Crystal & System & Functional & Remark & Result \\
\hline
gaseous MoCl3 & name: molybdenum trichloride & G0W0@ωB97X-D3(BJ)//ωB97X-D3(BJ) & not checked against measurements & binding energy of the occupied level numbered 7 from the HOMO, degenerate sets counted once 13.7 eV; binding energy of the occupied level numbered 8 from the HOMO, degenerate sets counted once 14.0 eV; binding energy of the occupied level numbered 9 from the HOMO, degenerate sets counted once 14.1 eV; binding energy of the occupied level numbered 10 from the HOMO, degenerate sets counted once 25.1 eV \\
H atom transfer from adsorbed CH$_{3}$CHC to the Al-terminated Ni$_{2}$Al$_{3}$(10-11) surface, leaving CH$_{2}$CHC* & - & RPBE//rev-vdW-DF2 & not checked against measurements & energy of reaction with all species adsorbed separately 0.11 eV \\
clean GaP(110) surface & etch step (*P)2(*PCl)GaCl → the surface without it + GaCl(g) (GaCl leaving; once the site has reacted with 1 Cl2), 1.25 nm² surface cell & rev-vdW-DF2//r2SCAN+rVV10 & not checked against measurements; it's only for a move to another site & energy change of the surface reaction up to the adsorbed products, without desorption 1.42 eV \\
clean Ge(100)-p(2×2) with buckled dimers & band of the antisymmetric C-H stretch of CH3 bonded to N (the lower in wavenumber of 2 such; 2 modes per cell) at the reacting site after the step Hf(NMe2)4 → Hf(NMe2)3* + NMe2*, cell area 1.3 nm² & rev-vdW-DF2 & not checked against measurements; the product may have lower forms & infrared intensity I$_{⊥}$ (per cell, field perpendicular to the surface plane) 9.4 km/mol \\